Simulation summary

1. tetragonal SrLiSb (space group P4/nmm, no. 129): DFT (r2SCAN) formation enthalpy -1.13 eV/atom
2. tetragonal ZrGd3O (space group P-4m2, no. 115), -1.5% uniaxial deformation along [001]: DFT (PBEsol) unit cell dimension a 4.822 angstrom, c 4.720 angstrom, crystal density 8.759 g/cm3, mean nearest-neighbor separation 2.583 angstrom, minimum first-shell distance around O 2.360 angstrom, maximum first-shell O–neighbour separation r_max 2.411 angstrom
3. Hf2Zr3NbN6 (space group P-62m): TM near-Fermi-level density of states (DOS, window half-width ≈ 0.4 eV) 0.323 states/eV per atom
4. rhombohedral Cd3GeI8 (space group R-3m, no. 166): DFT (LDA) atomic volume 33.7 Å³ per atom
5. rhombohedral NiV3Ti2 (space group R-3m, no. 166): PBEsol+DMFT maximum dynamically screened moment of a d shell in the paramagnetic state 0.208 μB, largest instantaneous d-shell magnetic moment 1.914 μB, QP mass enhancement 1.278
6. tetragonal GaPt2Ti3 (space group P4/mmm, no. 123): PET-OMAD-S (machine-learned potential) incompressibility 155 GPa
7. orthorhombic zinc gallate (space group Imma, no. 74): DFT (PBEsol) atomic volume 10.3 Å³ per atom
8. In4NP2Bi (space group P3m1): TM computed Eg 0.00 eV
9. cubic cesium hexachloropalladate(IV) (space group Fm-3m, no. 225): AM05 computed Eg 1.24 eV
10. tetragonal Pt3Mg2Ca (space group P4/mmm, no. 123), cell parameters taken from CaMg2Au3: DFT (PBEsol) near-Fermi-level density of states (DOS, window half-width ≈ 0.2 eV) 0.414 states/eV per atom
11. trigonal Pb7Ge4Si (space group P3m1, no. 156): PET-OMat-S (machine-learned potential) (remark: without LO-TO splitting) maximum zone-center phonon frequency (no LO-TO splitting) 294 cm-1
12. tetragonal PbZr2AsTe2 (space group P-4m2, no. 115): rVV10 wavenumber of the lowest-lying optical phonon at the Brillouin zone centre (negative if imaginary) 59.89 cm-1
13. HgZnSSe (space group R3m), -0.5% biaxial strain in the (0001) plane: DFT (PBEsol) atomic volume 23.6 Å³ per atom
14. rhombohedral Au3Na2KP2 (space group R-3m, no. 166): PET-MAD-S 1.6 (machine-learned potential) formation enthalpy -0.52 eV/atom
15. GaAl2N3 (space group Imm2): PET-OMat-S+D3(BJ) (machine-learned potential) formation enthalpy -1.23 eV/atom
16. rhombohedral LiNaKSb (space group R3m, no. 160): PBEsol+D3(BJ) (remark: doubtful: it includes the strain energy of another functional's geometry) formation enthalpy -0.45 eV/atom